compound	space group	functional	Hill-averaged shear modulus GH [GPa]	Hill-averaged Young's modulus [GPa]	νH	empirical-model Hv [GPa]	longitudinal acoustic velocity (polycrystalline average) [km/s]	polycrystalline transverse sound velocity [km/s]
Ge3Sn3N8	Pm	PET-MAD-S 1.6 (machine-learned potential)	46.17	121.6	0.317	6.971	5.520	2.856